Calculated properties

tetragonal AlCoAg (space group I4mm) by PBE => DOS within ~0.2 eV of E$_{F}$ 0.475 states/eV per atom, average Fermi velocity 4.312 10⁵ m/s
tetragonal InSc$_{2}$Y$_{2}$N$_{5}$ (space group I4mm) by PBEsol => cell volume per atom 12.8 A^3/atom
rock salt lanthanum antimonide by r²SCAN => DOS within ~0.2 eV of E$_{F}$ 0.092 states/eV per atom
LaYO3, (010) film, about 8 Å thick (on the ordered crystal's own axes) by LDA => calculated band gap 2.93 eV
magnesium oxide (MgO), (001) facet, 4.3 Å slab by SCAN => calculated direct gap E$_{g}$,dir 3.973 eV [experiment: bulk MgO (rock-salt, Fm-3m): band gap 7.8 eV (approximate)]
orthorhombic NbTiO$_{4}$(010) (space group Cmmm), 10.1 Å slab by PBEsol => WF 4.21 eV
GaPt, (001) slab, thickness ~8 Å, Co replacing the outermost Pt atoms by r²SCAN => net magnetic moment μ 0.27 μ_B/atom
tetragonal AgHf$_{2}$ (space group I4/mmm) by PBEsol => ΔH$_{f}$ -0.14 eV atom⁻¹
monoclinic GaSc$_{5}$N$_{6}$(100) (space group C2/m), 6.8 Å slab by vdW-DF2 => calculated band gap 0.78 eV
trigonal Ge$_{3}$Sn(10-10) (space group P-3m1), 7.2-Å-thick slab passivated with hydrogen by PBEsol => E$_{surf}$ with the bulk solid and H$_{2}$ molecules as reference states 0.329 J m⁻²
monoclinic SnGeS$_{2}$(010) (space group Cm), 5.8 Å slab by PBEsol => IP 4.33 eV
Ti2SeS (space group Pmm2), Br substituting for S, under +1.2% of biaxial strain in the (010) plane ({11-20} on the underlying hexagonal axes), 1 in 8 by PET-OMat-S (machine-learned potential) => energy of substitution 2.27 eV
InGaAl2O6 (space group R3), neutral Ga vacancy, 40-atom cell, from the pure elements by PBEsol => energy of formation 8.66 eV
wurtzite AlN (space group P63mc), C substituting for N, 5.56% C by PBEsol (remark: doubtful) => calculated HOMO-LUMO energy gap ΔE$_{HL}$ 0.150 eV
Zn2PI (space group R3m) by PBE+D3(BJ) => elastic stiffness coefficient c$_{13}$ 9.74 GPa, elastic stiffness coefficient c$_{33}$ 44.13 GPa, elastic stiffness coefficient c$_{44}$ 3.13 GPa
orthorhombic Ge$_{5}$Si(010) (space group Imm2), 12.1-Å-thick slab passivated with hydrogen by LDA => CBM depth below vacuum 3.59 eV
trigonal MoWSSe$_{3}$ (space group P3m1), antimony dopant on a selenium site (site 2 of 3), on 1 of 12 sublattice sites by PBE+D3(BJ) => energy of substitution 2.07 eV
rhombohedral Bi$_{2}$SnZn(11-20) (space group R3m), 7.0 Å slab by PBE => average distance from each atom to its closest neighbor 2.825 Å, vertical distance between the film's topmost and bottommost nuclei 5.249 Å, shortest nearest-neighbor distance 2.738 Å
rhombohedral cadmium chloride (CdCl$_{2}$) (space group R-3m), 2D form, layer count 4 by r2SCAN+D3(BJ) => IP 8.31 eV
rhombohedral Ga$_{3}$YO$_{6}$ (space group R3) by PBEsol => ΔH$_{f}$ -2.34 eV atom⁻¹
CsCl-type RuSc(110), 18.2 Å slab by LDA => DOS within ~0.2 eV of E$_{F}$ 0.978 states/eV per atom
monoclinic ZnMgO$_{2}$ (space group Cm), neutral oxygen monovacancy (site 3 of 6), 36-site supercell by PBEsol => average outward relaxation of the first-neighbor shell around the defect -0.164 Å, greatest distance moved by any host atom 0.269 Å
tetragonal sodium zinc antimonide (NaZnSb) (space group P4/nmm), (100) facet, 8.9 Å slab by PBE => surface energy σ 0.33 J m⁻²
3C-SiC (space group F-43m), P substituting for C, 1 in 16 by r²SCAN (remark: doubtful) => total spin magnetic moment of the cell 0.000 Bohr magnetons, maximum site-projected spin moment 0.000 Bohr magnetons